Simulation summary

r2SCAN predicts that tetragonal EuSi3 (P4/mmm) has a formation energy from the elements of -0.04 eV/atom.
Measurements on Nb3Sn (Cr3Si type, Pm-3n) at ambient pressure find a density of 8.95 g/cm³. r2SCAN predicts that cubic niobium-tin (Pm-3m) (at 6 GPa) has an a of 4.165 angstrom, a calculated density of 9.135 g/cm3, a mean NN distance of 2.945 angstrom, a shortest center-to-vertex distance in the Nb coordination polyhedron of 2.945 angstrom, a maximum distance from Nb to its first-shell neighbors of 2.945 angstrom and a relative volume change of -3.306 %.
SevenNet-0 (machine-learned potential) gives WTi2VO8 (C222) (remark: doubtful: it relaxed to a cell whose proportions differ from the given one's by over 8%) a bulk elastic modulus of 156 GPa.
PBE+D3(BJ) predicts that monoclinic TaMoAs2Cl2 (Cm) (+2.4% uniaxial strain along [001], other dimensions held) has a density of states N(E) averaged over approximately EF ± 0.2 eV of 0.505 states/eV per atom, an E_strain of 5.324 meV atom⁻¹ and a uniaxial normal stress (compression negative) of 4.096 GPa.
PBEsol gives tetragonal Sr2ZrTiO6 (P4/mmm) an elastic modulus C33 of 340.2 GPa and an elastic modulus C44 of 89.85 GPa.
PET-OMat-S (machine-learned potential) predicts that BiAsSe4 (Cm) has a Hill-averaged shear modulus GH of 10.49 GPa, an aggregate Young's modulus Y (VRH) of 28.05 GPa, a Poisson's ratio (Voigt–Reuss–Hill average) of 0.337, a polycrystalline longitudinal sound velocity of 2.657 km s⁻¹, an aggregate shear-wave velocity VS of 1.318 km s⁻¹ and a Debye temperature derived from elastic moduli of 145.9 K.
PBEsol predicts that trigonal GeYSb3Te7 (P3m1) (remark: doubtful: it includes the strain energy of another functional's geometry) has a formation energy from the elements of -0.39 eV/atom.
PBEsol gives monoclinic Hf2Nb2Si3Ge (Pm) a calculated density of 9.006 g/cm3, a mean NN distance of 2.529 angstrom, an a of 5.126 angstrom, a lattice constant b of 3.718 angstrom, a c of 7.228 angstrom and a β angle of the conventional unit cell of 110.5 °.